the V-Ni-Pt-Sn compound V₂Ni₄Pt₃Sn (C2/m) was studied in DFT-PBE, where its V/N equals 13.7 Å³ per atom. Within DFT (r2SCAN), the Sc-Ni-In compound ScNiIn₂ (Cmcm) (no spin) is found to have a V/N of 19.0 Å³ per atom.